grain boundary diffusion of Cl along the Σ5 (210)[001] symmetric tilt grain boundary in fcc Au by r²SCAN (remark: this method missed its lab check) → E<sub>m</sub>(Cl_Au–V_Au) along [001] 0.66 eV